According to r²SCAN+rVV10, a (02-21)-oriented surface of rhombohedral Zn3Al2Te6 (R3) has a γ_surf of 0.54 J/m^2.

According to r2SCAN, the (001) surface of CrB-type NbB (Cmcm) has a γ_surf of 3.32 J/m^2.

According to r²SCAN+rVV10, a (312)-oriented surface of tetragonal HgSnAs2 (I-42d) has a γ_surf of 0.64 J/m^2.

According to r2SCAN, a (10-11)-oriented surface of hexagonal Ba4Ta2O9 (P6_3/m) (remark: perhaps lowered by a distortion) has a γ_surf of 0.88 J/m^2.

According to r²SCAN+rVV10, the (10-12) surface of Rb3TeSe2 (P-62m) has a γ_surf of 0.29 J/m^2.

At the PBEsol level, a (100)-oriented surface of monoclinic Sr3AgZn (P2_1/m) shows a γ_surf of 0.46 J/m^2.

At the r2SCAN level, a (10-10)-oriented surface of hexagonal ScHfSn (P6_3/mmc) shows a γ_surf of 1.32 J/m^2.

At the r2SCAN level, the (103) surface of HgBeS2 (I-42d) shows a γ_surf of 0.54 J/m^2.

At the r2SCAN level, the (30-1) surface of Ca2Si2Sb3P (C2) shows a γ_surf of 0.52 J/m^2.

According to r2SCAN, a (211)-oriented surface of tetragonal Nb3Ga2 (P4/mbm) has a γ_surf of 2.27 J/m^2.

At the r²SCAN+rVV10 level, a (001)-oriented surface of orthorhombic PbZrS3 (Pnma) shows a γ_surf of 0.29 J/m^2.

At the r²SCAN+rVV10 level, a (0001)-oriented surface of rhombohedral Nb8Fe (R-3) shows a γ_surf of 2.70 J/m^2.